When the aqueous oxidation of the Ge-Ge bond of Ge(GeH3)2(OH)-GeH3 (a cluster model of germanium) by H2O2 with HF (3 further explicit waters, etchant at 1 mol/L, its parts already together, multistep oxidation) is calculated with ωB97M-V/C-PCM//B3LYP-D4 (remark: this method missed its lab check; no saddle was found, so a constrained structure stands in for it), the ΔG_TS1 referenced to the separate reactants (Ge–O bond making and H transfer, T = 25 °C) is 88.9 kJ/mol. We ran ωB97M-V/SMD//B3LYP-D4 on the oxidation of the Si-Si bond in the Si(OH)₃-Si(OH)₃ cluster (a model for silicon) by H₂O₂ in aqueous medium (3 further explicit waters, etchant at 1 mol/L, multistep oxidation) (remark: this method missed its lab check; in ωB97M-V/SMD it lies below a neighboring minimum, so is no barrier from that side) and found that its ΔG_TS1 referenced to the separate reactants (Si–O bond making and H transfer, T = 25 °C) is 72.3 kJ/mol. When the aqueous cleavage of the Ge-Ge bond of Ge(OH)-Ge at a corner of a ten-atom cage cut from germanium and capped with H, as on a (111) face (a cluster model of germanium) by water (3 further explicit waters, in pure water, associative path) is calculated with r²SCAN-D4/SMD//B3LYP-D4 (remark: this method missed its lab check; in ωB97M-V/SMD it lies below a neighboring minimum, so is no barrier from that side), the free energy of activation from the separated reactants to the first transition state at 25 °C (Ge–O bond formation with 2 hydrogen transfers) is 108.8 kJ/mol, the ΔG(separated reactants → H-transfer TS3) at 25 °C is 119.2 kJ/mol and the G_rel of the 4th TS (H transfer, 25 °C, zero at separated reactants) is 120.5 kJ/mol. We ran ωB97M-V/C-PCM//B3LYP-D4 on the aqueous SiF₃-OSiF₃ + HF₂⁻ reaction (Si–O cleavage, SiO₂ cluster model) (3 further explicit waters, etchant at 1 mol/L, associative path) (remark: this method missed its lab check; no saddle was found, so a constrained structure stands in for it) and found that its Gibbs free energy change at 25 °C from the separated reactants to transition state 1 (Si-F bond-forming step) is 30.2 kJ/mol. When aqueous Ge-Se scission with HCl as the etching species (GeH₂(OH)-SeGeH₃ cluster for GeSe) (3 further explicit waters, etchant at 1 mol/L, its parts already together, associative path) is calculated with ωB97M-V/C-PCM//B3LYP-D4 (remark: this method missed its lab check; no saddle was found, so a constrained structure stands in for it), the Gibbs free energy change at 25 °C from the separated reactants to transition state 1 (Ge-Cl bond-forming step) is 41.0 kJ/mol. When Si–O bond cleavage in SiF₃-OSiH₃ (a cluster model of SiO₂) by F⁻ in aqueous solution (6 further explicit waters, etchant at 1 mol/L, associative path) is calculated with ωB97M-V/SMD//B3LYP-D4 (remark: this method missed its lab check; no saddle was found, so a constrained structure stands in for it), the Gibbs free energy change at 25 °C from the separated reactants to transition state 1 (Si-F bond-forming step) is 15.2 kJ/mol. We ran DLPNO-CCSD(T)/CBS//B3LYP-D4 plus ωB97M-V/SMD solvation on the Si–H bond-breaking reaction of the model silicon cluster SiH(SiH₃)F-H with water in the aqueous phase (3 further explicit waters, in pure water, associative path) (remark: this method missed its lab check; in ωB97M-V/SMD it lies below a neighboring minimum, so is no barrier from that side) and found that its free energy of activation from the separated reactants to the first transition state at 25 °C (Si–O bond formation with 2 hydrogen transfers) is 81.4 kJ/mol. When hydrolysis of GeH₃–SiH₃ (a cluster mimicking SiGe) at the Ge–Si bond promoted by NH₃(aq) (3 further explicit waters, etchant at 1 mol/L, direct path with no adduct) is calculated with PBE0-D3(BJ)/SMD//B3LYP-D4 (remark: this method missed its lab check; no saddle was found, so a constrained structure stands in for it), the relative free energy of the first TS at 25 °C (Ge–O formation, Ge–Si rupture and H transfer, separated reactants taken as zero) is 149.4 kJ/mol.